Simulation summary

- gaseous W(tBu)F5, name: (tert-butyl)pentafluorotungsten: PBE0-D3(BJ)//ωB97X-D3(BJ) (remark: not checked against measurements) ionization energy without geometry relaxation 10.14 eV, adiabatic ionisation energy (cation relaxes to weakly associated fragments) 8.08 eV, EA_vert 2.14 eV, AEA 2.65 eV, anion vertical electron detachment energy (VEDE) 3.24 eV